Simulation summary

crystal & system & method & remark & result \\
\hline
otherwise H-covered Si(110) & reaction GeH2(g) → GeH2* (addition to dangling bonds; the Ge atom bridges the two sites) at two bonded surface atoms (bare Ge and bare Ge), 1.25 nm² cell & HSE06-D3(BJ)//r2SCAN+rVV10 with a ωB97M-V cluster correction & not checked against measurements & E(product) − E(separated reactants) -2.12 eV \\
reaction ZrCl3* → ZrCl2* + Cl* on Si-terminated ZrSi2(021) (axes c < a < b) & - & optB88-vdW//rev-vdW-DF2 & this method puts whole depositions too far uphill & energy change of the surface reaction, each species adsorbed on its own 0.07 eV \\
Si(110) surface with all other surface sites capped by H & reaction GeH3C4H9(g) → GeH2C4H9* + H* (dissociative adsorption) at two bonded surface atoms (bare Si and bare Si), 1.25 nm² simulation cell & rev-vdW-DF2//r2SCAN+rVV10 & not checked against measurements; other bonds change too; the product isn't quite the equation's & E(product) − E(separated reactants) -1.21 eV \\
clean Ru(0001) & reaction HfCl4 → HfCl3* + Cl* at a full inhibitor layer of (dimethylamino)trimethylsilane (bound by SiMe3(NMe2) → SiC5H14N* + ½ H2; 1.9 per nm²), 1.57 nm² periodic slab model & optB88-vdW//r2SCAN+rVV10 & not checked against measurements; the inhibitors move aside, over an unknown barrier & final-state energy with products adsorbed, relative to reactants at infinite separation -1.50 eV \\
the reaction SiOCH(CH2N(CH3)2)(CH3)* → dmap* + Si* on Ni-terminated δ-Ni2Si(100) (axes b < a < c) & dmap: 1-dimethylamino-2-propoxide & r2SCAN+rVV10//rev-vdW-DF2 & not checked against measurements; the surface itself rearranges & energy change of the surface reaction, each species adsorbed on its own 0.38 eV \\
splitting of surface-bound MoO$_2$Cl into surface-bound MoOCl and one oxygen adatom on the molybdenum/silicon-terminated (110) face of tetragonal MoSi$_2$ & - & rev-vdW-DF2 & this method puts whole depositions too far uphill & energy change of the surface reaction, each species adsorbed on its own -0.33 eV \\
clean Mo(110) & reaction MoCl5 → MoCl4* + Cl* at a full inhibitor layer of CF3COOH (bound by CF3COOH → C2OF3* + O* + ½ H2; 3.9 per nm²), 1.54 nm² periodic slab model & r2SCAN+rVV10 & not checked against measurements; a product has no bond to the surface, and might desorb; the inhibitors move aside, over an unknown barrier & final-state energy with products adsorbed, relative to reactants at infinite separation -1.77 eV \\
H-transfer step from adsorbed CH$_2$OH to the Rh(211) surface, CH$_2$OH* → HCHO* + H* & - & RPBE//rev-vdW-DF2 & not checked against measurements & energy change of the surface reaction, each species adsorbed on its own -0.24 eV \\